hydroxylated anatase TiO2(001), with 4.7 terminal OH per nm², Br atom (in Br2HOTi; bonded to Ti; one of 2 alike) of the adsorbed product of the step O-TiBr3* + H2O → O-TiBr2(OH)* + HBr (earlier: TiBr4 binds at O-H and loses Br as HBr), coverage 0.78 per nm²; r2SCAN+rVV10 (remark: the real surface's full reconstruction is left out; the product may have lower forms); Br-Ti bond distance: 2.36 Å; height h above the top non-H atom of the adsorbate-free slab: 2.2 Å